Calculated properties

| crystal | space group | case | functional | remark | result |
|---|---|---|---|---|---|
| Ge | Fd-3m | Co on Ge's site at the perfect screw dislocation, Burgers vector 1/2⟨110⟩, line along ⟨110⟩, core structure: glide set, reconstructed with a double period, one defect per 16.1 Å of line | HSE06 on r2SCAN geometries | the same calculation in r2SCAN missed its lab check in Si; a lower bound; an electronic state is unsure | E$_{b}$ to the dislocation, attraction positive, E$_{F}$ − E$_{VBM}$ = 48% of E$_{g}$, q = -1 at the core and -2 in the bulk 0.78 eV |
| GaAlAs$_{2}$ (space group P-4m2) with 12.5% of the Ga atoms replaced by Si (1.4×10²¹ cm⁻³) | - | periodically doped ordered alloy, neutral impurities, r2SCAN cell parameters from before doping, excluding SOC | HSE06 on r2SCAN geometries | not checked against measurements; the sampled k-points may miss some valleys | Fermi level relative to the conduction band minimum of the undoped host at the same electron concentration with a jellium background 0.505 eV |
| bare amorphous Al2O3 | - | surface Al atom (bonded to 3 O, and to Br of the adsorbate; 0.1 Å below the adsorbate-free surface's top heavy atom) beside reacted HBr (split into Br (on Al) and H (on O)), coverage 0.90 per nm² | r2SCAN+rVV10 | one small patch, and a learned potential made the glass; other products may be lower | shortest Al–O bond 1.71 Å; maximum Al–O bond length 1.82 Å; Al(surface)-Br(adsorbate) bond distance 2.28 Å |
| *Rh(CH$_{2}$CHCHCH$_{2}$) → *Rh(CH$_{2}$CHCHCH) + *H over Rh(100) | - | - | harmonic transition-state theory on r2SCAN+rVV10//rev-vdW-DF2 | the same calculation in rev-vdW-DF2 missed its lab check on barriers | log10(k$_{f}$/s⁻¹) at 200 °C 9.9; log10(k$_{f}$/s⁻¹) at 300 °C 10.4; log10(k$_{f}$/s⁻¹) at 400 °C 10.8; log10(k$_{rev}$/s⁻¹) at 300 °C, per site at unit coverages 7.5 |
| MgZnSe2 | P-4m2 | P on Se's site, an ordered alloy | HSE | the host's gap may be too narrow; not checked against measurements | (0/-1) charge transition level above the VBM 1.01 eV; (0/-1) charge transition level below the CBM 1.93 eV |
| CoSi$_{2}$(111)/wurtzite AlN(000$\bar{1}$) coincidence interface with Si and N terminations respectively, Mn on a Si site | - | solute replacing Si, d = 1.0 Å from the interface plane, solute density 1/1.10 nm⁻², coincidence cell 9:13, twist 13.9°, ε(AlN) = 0.7%, 0.7% | r²SCAN | not checked against measurements; an idealized interface, with no sites tried inside the AlN | solute segregation energy, referenced to a substitutional site in bulk CoSi$_{2}$ (negative values favour segregation) -1.00 eV |
| amorphous In-Zn mixed oxide with a molar In-to-Zn ratio of 5:1 | - | O atom (bonded to 3 In; to 4 In without the defect; 2.79 Å from the defect) at an O vacancy holding one H (charge +1; as H on metal; the missing O was bonded to 4 In; nearest metals In at 2.0 Å, In at 2.3 Å, In at 2.5 Å, In at 2.9 Å and Zn at 3.4 Å) | HSE06 on r2SCAN geometries | such values missed their lab check; a learned potential made the glass; the sign means little, as η is near 1 | ¹⁷O quadrupolar coupling constant C_Q 4.45 MHz |
| amorphous In-Ga mixed oxide with a molar In-to-Ga ratio of 1:5 | - | Ga atom (bonded to 4 O at 1.82 to 1.91 Å), defect-free, melt-quenched sample 6 | LAK on r2SCAN geometries | such values missed their lab check; a learned potential made the glass | ⁷¹Ga quadrupolar coupling constant C_Q -10.1 MHz |
| clean (0001) surface of ruthenium | - | band of the C-H stretch of CH3 bonded to two Ru (the lower in wavenumber of 2 such; one mode per cell) at the reacting site after the step AlMe3 → AlMe2* + Me*, simulation cell of 1.0 nm² | r2SCAN+rVV10 | such values missed their lab check in r2SCAN+rVV10; the product may have lower forms | band position (harmonic approximation) 2325 cm-1; Morse estimate of the anharmonic vibrational wave number 2188 cm-1; harmonic frequency with H replaced by D 1695 cm-1 |
| gas-phase reaction ZrCl3(OPh) → ZrCl3 + OPh | - | - | a collision-limit estimate on PBE0-D3(BJ) | not checked against measurements | log10 of an upper bound on the high-pressure rate constant in s⁻¹ at 200 °C -25.4; log10 of an upper bound on the high-pressure rate constant in s⁻¹ at 300 °C -17.6; log10 of an upper bound on the high-pressure rate constant in s⁻¹ at 400 °C -12.2 |
| Si(110) slab with H atoms on the remaining surface sites | - | band of the bend of SiH bonded to Ge and two Si (2 modes per cell) at the reacting site after the step GeH4(g) → GeH3* + H* (at two bonded surface atoms (bare Ge and bare Ge)), simulation cell of 1.3 nm² | rev-vdW-DF2 | the product may have lower forms | intensity-weighted average harmonic wavenumber 606 cm-1 |
| zircon-type ZrSiO$_{4}$ | - | substitutional F impurity at the O site complexed with an O vacancy, charge 0, spin 1/2, about Cs symmetry, nucleus: Zr with 6 O at 2.11 to 2.27 Å and 1 F at 2.28 Å, 3.07 Å from the atom with the most spin | PBEsol on HSE06 geometries | hardly checked against measurements for such a metal; this charge is never the stable one; much of the isotropic part may be the PAW potential's error; the isotropic part is numerically unsure by about 3 MHz; the orbital term is left out, and may be large; the isotropic part lacks core polarization | a$_{iso}$(⁹¹Zr) -45.1 MHz |
| monoclinic hafnia | P2$_{1}$/c | substitutional In impurity at the Hf site complexed with a substitutional Lu impurity at the Hf site, net magnetization 1 μB (q = -1), 0 μB (q = -2), metastable geometry for q = -1 | HSE | one charge is never the lowest (negative U); the pair isn't bound at some charges; such energies were too low in their lab check | E$_{em}$^vert (e⁻ capture, initial q = -1) 3.78 eV |
| a-In–Ga–Zn–O with cation ratio In:Ga:Zn = 5:1:6 | - | O atom (bonded to 2 In and 2 Zn; 2.92 Å from the defect) at an O vacancy holding one H (charge +1; as H on metal; the missing O was bonded to 3 In and 1 Zn; nearest metals Zn at 2.0 Å, In at 2.3 Å, In at 2.4 Å, In at 2.8 Å and In at 2.8 Å) | LAK on r2SCAN geometries | such values missed their lab check; a learned potential made the glass; the sign means little, as η is near 1 | ¹⁷O quadrupolar coupling constant C_Q 2.11 MHz |
| amorphous In-Ga mixed oxide with a molar In-to-Ga ratio of 3:1 | - | In atom (bonded to 5 O; to 6 O without the defect; 2.57 Å from the defect) at an O vacancy holding one H (charge -1; as H on metal; the missing O was bonded to 2 In and 2 Ga; nearest metals Ga at 1.8 Å, In at 2.3 Å, In at 2.6 Å, Ga at 3.4 Å and Ga at 3.5 Å) | LAK on r2SCAN geometries | such values missed their lab check, which had only other elements; a learned potential made the glass; the structure isn't a minimum in HSE06; it may ionize in a larger cell; metals trap two of the electrons, and in HSE06 such forms are almost never as stable as charge +1; includes a lasting rearrangement of the glass; the sign means little, as η is near 1 | quadrupole coupling constant C_Q of ¹¹⁵In 210 MHz |
| baddeleyite (zirconium dioxide) | - | substitutional Sr impurity at the Zr site complexed with an O vacancy, ground-state configuration in each charge state | HSE | the supercell may bias an open shell's anisotropy; not checked against measurements | lowest of the three principal elastic dipole components, charge -1, Fermi level pinned to the VBM (positive = lattice dilation) 5.1 eV; middle eigenvalue of the elastic dipole tensor, charge state -1, E$_{F}$ at the valence band maximum (positive for lattice expansion) 10.4 eV; largest elastic dipole eigenvalue at charge -1, Fermi energy at the valence-band maximum (positive if the lattice expands) 17.3 eV |